Calculated properties

compound	symmetry	method	remark	near-Fermi-level density of states (DOS, window half-width ≈ 0.2 eV) [states/eV per atom]
AuAgCl₅	C2/m	HSE06 hybrid DFT	doubtful: the cells may differ in a second way, such as a distortion that only some of them made, so their differences needn't come from the stated change	0.070
Pt3Cu4	R3m	OFR2	-	0.503